According to r2SCAN, Ni8Al [No. 139] has a magnetic moment of 0.45 μB per atom.

According to r2SCAN, V3Mn8In [No. 156] has a magnetic moment of 0.00 μB per atom.

At the r2SCAN level, Mn4Ni15Al [No. 123] shows a magnetic moment of 1.15 μB per atom.

According to r2SCAN+U, Sr2MnNbO6 [No. 12] has a magnetic moment of 0.00 μB per atom.

At the r2SCAN level, Al2CrS4 [No. 74] shows a magnetic moment of 0.00 μB per atom.

According to r2SCAN+rVV10, RuOF2 [No. 71] has a magnetic moment of 0.00 μB per atom.

According to r2SCAN+U+rVV10, MgV6O5F19 [P1] has a magnetic moment of 0.00 μB per atom.

According to r2SCAN, CoMn2S4 [No. 12] has a magnetic moment of 0.71 μB per atom.

According to r2SCAN+U+rVV10, LiTi3Cl8 [No. 8] has a magnetic moment of 0.00 μB per atom.

According to r2SCAN, Zr4MnGa3 [No. 25] has a magnetic moment of 0.00 μB per atom.

At the r2SCAN level, Hf5FeSb3 [No. 189] shows a magnetic moment of 0.00 μB per atom.

According to r2SCAN, Fe3Ir2Pd [No. 123] has a magnetic moment of 0.00 μB per atom.

According to r2SCAN, Sc2ZrN2 [R-3m] has a magnetic moment of 0.00 μB per atom.

According to r2SCAN, HfFeGe2 [No. 55] has a magnetic moment of 0.00 μB per atom.

According to r2SCAN+U, Li3MgNi3O8 [No. 1] has a magnetic moment of 0.07 μB per atom.

At the r2SCAN level, NiAgAu [P4/nmm] shows a magnetic moment of 0.22 μB per atom.

At the r2SCAN+rVV10 level, Rb7ZrP4 [No. 31] shows a magnetic moment of 0.08 μB per atom.

At the r2SCAN level, CsBa2PuO6 [No. 14] shows a magnetic moment of 0.10 μB per atom.

According to r2SCAN, NbFeAl [No. 189] has a magnetic moment of 0.00 μB per atom.

At the r2SCAN+U level, Ba2MnO4 [No. 62] shows a magnetic moment of 0.00 μB per atom.

At the r2SCAN level, MnAu3Zn2 [P4/mmm] shows a magnetic moment of 0.73 μB per atom.

At the r2SCAN level, YbPd3B [Pm-3m] shows a magnetic moment of 0.00 μB per atom.

At the r2SCAN level, Ba12SrAu6 [No. 204] shows a magnetic moment of 0.04 μB per atom.

At the r2SCAN level, BaCa14La [No. 123] shows a magnetic moment of 0.00 μB per atom.

At the r2SCAN+U level, Rb2NaNi2F7 [I4/mmm] shows a magnetic moment of 0.00 μB per atom.

According to r2SCAN, Co2Rh3Pt2 [No. 65] has a magnetic moment of 0.00 μB per atom.

According to r2SCAN+rVV10, ThPuBr5 [No. 11] has a magnetic moment of 0.00 μB per atom.

According to r2SCAN, La3Ag3In [No. 12] has a magnetic moment of 0.09 μB per atom.

According to r2SCAN, Fe2TiIn [P4/mmm] has a magnetic moment of 0.90 μB per atom.

According to r2SCAN, La2Au [I4/mcm] has a magnetic moment of 0.00 μB per atom.

At the r2SCAN level, Na2FeS2 [Ibam] shows a magnetic moment of 0.00 μB per atom.

According to r2SCAN, SrMnZr2N4 [Cmcm] has a magnetic moment of 0.00 μB per atom.